DFT results

When gallium diffusion by exchange with a vacancy in Re in P6$_{3}$/mmc, #194 (substitutional on the Re site, paired with V_Re) is calculated with RPBE on r2SCAN geometries (remark: the same calculation in r2SCAN missed its lab check on differences between solutes), the activation energy of diffusion with equilibrium vacancies is 4.56 eV and the diffusion activation energy at constant vacancy concentration is 1.43 eV.
When palladium diffusion by exchange with a vacancy in RuSi in Pm-3m, #221 (substitutional on the Ru site, paired with a Ru vacancy, chemical potentials limited by the elemental phases or spontaneous vacancy formation, competing compounds neglected) is calculated with r²SCAN (remark: this method missed its lab check; may not be converged with the cell's size; an upper bound; diffusion in real samples may be far faster), the diffusion activation energy at the equilibrium vacancy concentration under Ru-rich conditions is 4.49 eV and the diffusion activation energy at the equilibrium vacancy concentration under Si-rich conditions is 4.22 eV.
We ran RPBE on r2SCAN geometries on beryllium diffusion by exchange with a vacancy in Nb$_{2}$N in P-31m, #162 (substitutional on the Nb site, paired with a Nb vacancy, chemical potentials limited by the elemental phases or spontaneous vacancy formation, competing compounds neglected) (remark: the same calculation in r2SCAN missed its lab check; diffusion in real samples may be far faster) and found that its diffusion activation energy at the equilibrium vacancy concentration under Nb-rich conditions is 4.86 eV and its diffusion activation energy at the equilibrium vacancy concentration under N-rich conditions is 3.65 eV.
When lithium diffusion by exchange with a vacancy in Ti$_{2}$CN in I4$_{1}$/amd, #141 (ordered alloy, substitutional on the Ti site, paired with a Ti vacancy) is calculated with r²SCAN (remark: this method missed its lab check; diffusion in real samples may be far faster), the Q with thermal equilibrium vacancies (relative to bulk Ti) is 9.48 eV.
When Cr migration by the vacancy mechanism in TaN in P-62m (on Ta's site, paired with a vacancy of Ta, rich limits set by the pure elements or spontaneous vacancies, ignoring other compounds) is calculated with r²SCAN (remark: this method missed its lab check; may not be converged with the cell's size; diffusion in real samples may be far faster), the diffusion activation energy at the equilibrium vacancy concentration under Ta-rich conditions is 6.86 eV and the diffusion activation energy at the equilibrium vacancy concentration under N-rich conditions is 4.16 eV.
When Os migration by the vacancy mechanism in MoC in P-6m2 (on C's site, paired with a vacancy of C, rich limits set by the pure elements or spontaneous vacancies, ignoring other compounds) is calculated with PBEsol on r2SCAN geometries (remark: the same calculation in r2SCAN missed its lab check; diffusion in real samples may be far faster), the diffusion activation energy at the equilibrium vacancy concentration under Mo-rich conditions is 3.43 eV and the diffusion activation energy at the equilibrium vacancy concentration under C-rich conditions is 3.88 eV.
We ran PBEsol on r2SCAN geometries on rhodium diffusion by exchange with a vacancy in CoSi$_{2}$ in Fm-3m, #225 (initial Rh substitution on the Si sublattice with an Si vacancy, most stable pair places Rh on a Co site, chemical-potential bounds set by the pure elements or zero vacancy formation energy, no other compounds considered) (remark: the same calculation in r2SCAN missed its lab check; an upper bound; a lower path may be missing; diffusion in real samples may be far faster) and found that its diffusion activation energy at the equilibrium vacancy concentration under Co-rich conditions is 3.03 eV and its diffusion activation energy at the equilibrium vacancy concentration under Si-rich conditions is 3.90 eV.
We ran RPBE on r2SCAN geometries on zinc diffusion by exchange with a vacancy in WC in P-6m2, #187 (substitutional on the C site, paired with a C vacancy, chemical potentials limited by the elemental phases or spontaneous vacancy formation, competing compounds neglected) (remark: the same calculation in r2SCAN missed its lab check; diffusion in real samples may be far faster) and found that its diffusion activation energy at the equilibrium vacancy concentration under W-rich conditions is 4.35 eV and its diffusion activation energy at the equilibrium vacancy concentration under C-rich conditions is 4.75 eV.
When chromium diffusion by exchange with a vacancy in MoN in Pnma, #62 (substituting for Mo, with an Mo vacancy partner, cell setting b < c < a, rich conditions bounded by the elemental phases or by spontaneous vacancy formation, other compounds neglected) is calculated with PBEsol on r2SCAN geometries (remark: the same calculation in r2SCAN missed its lab check; the perfect host can distort, which makes this less sure; diffusion in real samples may be far faster), the diffusion activation energy at the equilibrium vacancy concentration under Mo-rich conditions is 3.66 eV and the diffusion activation energy at the equilibrium vacancy concentration under N-rich conditions is 2.59 eV.
When W migration by the vacancy mechanism in OsAl in Pm-3m (on Al's site, paired with a vacancy of Al, rich limits set by the pure elements or spontaneous vacancies, ignoring other compounds) is calculated with optB86b-vdW on r2SCAN geometries (remark: the same calculation in r2SCAN missed its lab check; diffusion in real samples may be far faster), the diffusion activation energy at the equilibrium vacancy concentration under Os-rich conditions is 7.41 eV and the diffusion activation energy at the equilibrium vacancy concentration under Al-rich conditions is 8.15 eV.
When Ag migration by the vacancy mechanism in Ni2Al3 in P-3m1 (on Ni's site, paired with a vacancy of Ni, rich limits set by the pure elements or spontaneous vacancies, ignoring other compounds) is calculated with PBEsol on r2SCAN geometries (remark: the same calculation in r2SCAN missed its lab check; the whole cell distorts, so it may depend on the cell's size; an upper bound; diffusion in real samples may be far faster), the diffusion activation energy at the equilibrium vacancy concentration under Ni-rich conditions is 4.67 eV and the diffusion activation energy at the equilibrium vacancy concentration under Al-rich conditions is 3.12 eV.
We ran RPBE on r2SCAN geometries on Ta migration by the vacancy mechanism in Ti3SiC2 in P63/mmc (starting from Ta on Si's site and a vacancy of Si, whose lowest pair has Ta moved to Ti's site) (remark: the same calculation in r2SCAN missed its lab check; diffusion in real samples may be far faster) and found that its Q with thermal equilibrium vacancies (relative to bulk Si) is 3.05 eV.
When beryllium diffusion by exchange with a vacancy in Ti$_{2}$AlN in P6$_{3}$/mmc, #194 (substitutional on the Al site, paired with V_Al) is calculated with optB86b-vdW on r2SCAN geometries (remark: the same calculation in r2SCAN missed its lab check; diffusion in real samples may be far faster), the Q with thermal equilibrium vacancies (relative to bulk Al) is 3.92 eV.
We ran RPBE on r2SCAN geometries on lanthanum diffusion by exchange with a vacancy in Ti$_{5}$Si$_{3}$ in P6$_{3}$/mcm, #193 (substitutional on the Ti site, paired with a Ti vacancy, chemical potentials limited by the elemental phases or spontaneous vacancy formation, competing compounds neglected) (remark: the same calculation in r2SCAN missed its lab check; an upper bound; diffusion in real samples may be far faster) and found that its diffusion activation energy at the equilibrium vacancy concentration under Ti-rich conditions is 4.96 eV and its diffusion activation energy at the equilibrium vacancy concentration under Si-rich conditions is 3.76 eV.
We ran r²SCAN on lanthanum diffusion by exchange with a vacancy in W in Im-3m, #229 (substitutional on the W site, paired with V_W) (remark: this method missed its lab check on differences between solutes; may not be converged with the cell's size) and found that its activation energy of diffusion with equilibrium vacancies is 4.86 eV and its diffusion activation energy at constant vacancy concentration is 1.25 eV.
We ran RPBE on r2SCAN geometries on Au migration by the vacancy mechanism in Ru2Al3 in I4/mmm (starting from Au on Al's site and a vacancy of Al, whose lowest pair has Au moved to Ru's site, rich limits set by the pure elements or spontaneous vacancies, ignoring other compounds) (remark: the same calculation in r2SCAN missed its lab check; an upper bound; diffusion in real samples may be far faster) and found that its diffusion activation energy at the equilibrium vacancy concentration under Ru-rich conditions is 2.49 eV and its diffusion activation energy at the equilibrium vacancy concentration under Al-rich conditions is 3.62 eV.
When hafnium diffusion by exchange with a vacancy in PtAl$_{2}$ in Fm-3m, #225 (substitutional on the Al site, paired with an Al vacancy, chemical potentials limited by the elemental phases or spontaneous vacancy formation, competing compounds neglected) is calculated with r²SCAN (remark: this method missed its lab check; diffusion in real samples may be far faster), the diffusion activation energy at the equilibrium vacancy concentration under Pt-rich conditions is 1.89 eV and the diffusion activation energy at the equilibrium vacancy concentration under Al-rich conditions is 3.34 eV.
We ran r²SCAN on vanadium diffusion by exchange with a vacancy in Mo$_{3}$Al in Pm-3n, #223 (substitutional on the Mo site, paired with a Mo vacancy, chemical potentials limited by the elemental phases or spontaneous vacancy formation, competing compounds neglected) (remark: this method missed its lab check; an upper bound; diffusion in real samples may be far faster) and found that its diffusion activation energy at the equilibrium vacancy concentration under Mo-rich conditions is 6.68 eV and its diffusion activation energy at the equilibrium vacancy concentration under Al-rich conditions is 6.33 eV.
We ran r²SCAN on rhodium diffusion by exchange with a vacancy in TiN in Fm-3m, #225 (substitutional on the N site, paired with a N vacancy, chemical potentials limited by the elemental phases or spontaneous vacancy formation, competing compounds neglected) (remark: this method missed its lab check; diffusion in real samples may be far faster) and found that its diffusion activation energy at the equilibrium vacancy concentration under Ti-rich conditions is 3.37 eV and its diffusion activation energy at the equilibrium vacancy concentration under N-rich conditions is 5.59 eV.
When Au migration by the vacancy mechanism in Ta2C in P-3m1 (on Ta's site, paired with a vacancy of Ta, rich limits set by the pure elements or spontaneous vacancies, ignoring other compounds) is calculated with optB86b-vdW on r2SCAN geometries (remark: the same calculation in r2SCAN missed its lab check; diffusion in real samples may be far faster), the diffusion activation energy at the equilibrium vacancy concentration under Ta-rich conditions is 7.41 eV and the diffusion activation energy at the equilibrium vacancy concentration under C-rich conditions is 6.41 eV.
We ran r²SCAN on Re migration by the vacancy mechanism in MoSi2 in I4/mmm (on Mo's site, paired with a vacancy of Mo, rich limits set by the pure elements or spontaneous vacancies, ignoring other compounds) (remark: this method missed its lab check; may not be converged with the cell's size; a structure wasn't relaxed in its final electronic state; an upper bound; diffusion in real samples may be far faster) and found that its diffusion activation energy at the equilibrium vacancy concentration under Mo-rich conditions is 10.36 eV and its diffusion activation energy at the equilibrium vacancy concentration under Si-rich conditions is 8.95 eV.
We ran RPBE on r2SCAN geometries on bismuth diffusion by exchange with a vacancy in ZrN in Fm-3m, #225 (substitutional on the Zr site, paired with a Zr vacancy, chemical potentials limited by the elemental phases or spontaneous vacancy formation, competing compounds neglected) (remark: the same calculation in r2SCAN missed its lab check; diffusion in real samples may be far faster) and found that its diffusion activation energy at the equilibrium vacancy concentration under Zr-rich conditions is 5.62 eV and its diffusion activation energy at the equilibrium vacancy concentration under N-rich conditions is 3.65 eV.
We ran optB86b-vdW on r2SCAN geometries on calcium diffusion by exchange with a vacancy in V$_{2}$N in P-31m, #162 (substitutional on the V site, paired with a V vacancy, chemical potentials limited by the elemental phases or spontaneous vacancy formation, competing compounds neglected) (remark: the same calculation in r2SCAN missed its lab check; diffusion in real samples may be far faster) and found that its diffusion activation energy at the equilibrium vacancy concentration under V-rich conditions is 4.98 eV and its diffusion activation energy at the equilibrium vacancy concentration under N-rich conditions is 3.34 eV.
When K migration by the vacancy mechanism in AuAl2 in Fm-3m (on Al's site, paired with a vacancy of Al, rich limits set by the pure elements or spontaneous vacancies, ignoring other compounds) is calculated with r²SCAN (remark: this method missed its lab check; may not be converged with the cell's size; diffusion in real samples may be far faster), the diffusion activation energy at the equilibrium vacancy concentration under Au-rich conditions is 1.01 eV and the diffusion activation energy at the equilibrium vacancy concentration under Al-rich conditions is 1.74 eV.